Calculations on CsSc(CO3)2 in R-3m, no. 166 with r²SCAN yield a volume per atom of 14.6 A^3/atom.
Calculations on Pb$_2$BO$_3$I in #150 with GGA-PBE yield a volume per atom of 23.6 A^3/atom.
With r²SCAN, we obtain for Ni4ZnGa in Amm2 (element: H) a mean binding energy of hydrogen atoms occupying interstitial voids of 0.34 eV per atom, a volume increase of the H-filled structure relative to the unfilled host of 2.9 %, an energy above the convex hull of competing phases when fully loaded with hydrogen of -12 meV per atom, a magnitude of the volume change per added H atom of 2.0 Å³ and a mean binding energy of the H atoms taken up on filling of 0.34 eV.
Calculations on intermetallic ZrCu$_4$Zn in #216 with r²SCAN yield a total magnetic moment per atom of 0.00 μB/atom.
With r²SCAN, we obtain for KBaNbO$_4$ (potassium barium niobium oxide) in #12 a ΔE$_f$ of -2.86 eV per atom.
With r2SCAN+U, we obtain for RbTiF4 in P4/mmm a volume per atom of 17.1 A^3/atom.
Experimentally, BaLa2S4 (Th3P4 type, I-43d) has a density of 5.09 g/cm³ (X-ray density). Calculations on BaLa$_2$S$_4$ (barium lanthanum sulfide) in #9 with r²SCAN yield a crystallographic density D$_x$ of 5.01 g cm⁻³, an energy relative to competing phases of 17 meV per atom and a cohesive energy (E$_{coh}$) of 5.60 eV per atom.
Calculations on CsNbCl$_6$ (cesium niobium chloride) in #216 with PBEsol, harmonic yield a lowest zone-centre optic phonon wavenumber calculated with PBEsol (negative when imaginary) of 33 cm-1, a highest Γ-point phonon frequency without LO-TO splitting (PBEsol) of 357 cm-1, a lowest phonon frequency at cell-doubling q-points (PBEsol, negative if imaginary) of 14 cm-1, a PBEsol frequency of the most unstable phonon mode (negative, or 0 if no mode is unstable) of 0 cm-1, a maximum phonon frequency (PBEsol) of 378 cm-1 and an average phonon frequency (PBEsol) of 149 cm-1.
Calculations on Fe$_4$Cs$_7$As$_4$Br$_5$ in #123 with r²SCAN yield a total magnetic moment per atom of 0.00 μB/atom.
Calculations on K$_2$Li$_2$Mg$_3$H$_{10}$ (potassium lithium magnesium hydride) in #139 with GGA-PBEsol yield a calculated E$_{gap}$ of 2.82 eV.
With r2SCAN+rVV10, we obtain for CsUSe$_3$ (cesium uranium selenide) in #221 a ΔE$_f$ of -1.48 eV per atom.
With r²SCAN, we obtain for Tl$_3$Ge$_2$F$_{11}$ in #2 a volume per atom of 15.9 A^3/atom.